Simulation summary

the intermetallic Mn2CoZn(110) surface in F-43m (8.0 Å film) was studied in MACE-MPA-0 (machine-learned potential), where its γ_surf equals 1.60 J/m².
the orthorhombic calcium zirconate(001) surface in Pnma (5.6 Å film) was studied in DFT-PBEsol, where its valence band maximum below the vacuum level equals 5.65 eV.
Y2Sc3In3N8 (yttrium scandium indium nitride) in P-4m2 was studied in r2SCAN+D3(BJ), where its computed largest gap near E_F equals 0.752 eV and its computed ε(lowest unoccupied) − ε(highest occupied) equals 0.752 eV.
Within DFT-PBEsol, a neutral Sc vacancy in intermetallic ScAuIn in P-62m (27-atom cell) is found to have a N(E) within ~0.4 eV of E_F of 0.460 states/eV per atom.
Within vdW-DF3-opt1, Zn incorporated on the Ni sublattice in PdNi2S4 (palladium nickel sulfide) in I41/amd (1 in 8) is found to have a N(E) within ~0.4 eV of E_F of 0.553 states/eV per atom.
Nb incorporated on the Ti sublattice (site 2 of 2) in Ti4GaC2As in P-6m2 (1 in 16) was studied in hybrid DFT (HSE06), where its N(E) within ~0.4 eV of E_F equals 0.357 states/eV per atom.
CsKNa2Mg4Bi4 in I4mm was studied in DFT-PBEsol, where its transverse elastic wave velocity in the polycrystal equals 1.392 km s⁻¹ and its elastic Debye temperature θ_D equals 143.4 K.
Cd4AsSe2I in I-42m was studied in DFT (r2SCAN), where its computed min. direct gap equals 0.851 eV.
Within WC, P incorporated on the O sublattice in antifluorite lithium oxide (1 in 16) (remark: doubtful: it includes the strain energy of another functional's geometry) is found to have an energy of substitution of 7.30 eV.
Within DFT (r2SCAN), Pt incorporated on the Ca sublattice in K2NiF4-type dicalcium silicate in I4/mmm (1 in 10) is found to have an energy of substitution of 8.85 eV.
CdSn2Te3 (cadmium tin telluride) in I4/mmm was studied in DFT (r2SCAN), where its cell volume per atom equals 30.8 Å³ per atom.
P incorporated on the N sublattice (next to 1 Nb, 3 Ta and 2 V) in Ta2NbVN4 (tantalum niobium vanadium nitride) in Pmm2 (1 in 16) was studied in DFT (r2SCAN), where its energy of substitution equals 2.72 eV.
A neutral Br vacancy in AcBr2I in Cmcm (24-atom cell) was studied in r2SCAN+D3(BJ), where its total spin moment per cell equals 1 μB and its maximum spin magnetic moment on a single atom equals 0.099 μB.
Within PET-OMat-S (machine-learned potential), MoCoGa in I4mm is found to have a heat of formation of -0.12 eV/atom.
Within DFT (r2SCAN), a neutral Pt vacancy in intermetallic PtIn5 in I4/mcm (24-atom cell) is found to have a N(E) within ~0.4 eV of E_F of 0.323 states/eV per atom.
The (101) facet of Mg2Pt4Pd2B (magnesium platinum palladium boride) in I4/mmm (18.6 Å film) was studied in DFT (r2SCAN), where its computed energy band gap equals 0.00 eV.